1. Lu2Ni2Al [Immm]: r2SCAN (remark: not checked against measurements) ρ₀λ product along a (constant mean free path approximation) 9.12 ×10⁻¹⁶ Ω m², b-axis ρ₀λ figure of merit in the constant-mean-free-path approximation 27.5 ×10⁻¹⁶ Ω m², product of bulk resistivity and electron mean free path for current along c, with constant mean free path 13.2 ×10⁻¹⁶ Ω m², product of bulk resistivity and electron mean free path, averaged over current directions, with constant mean free path 13.5 ×10⁻¹⁶ Ω m²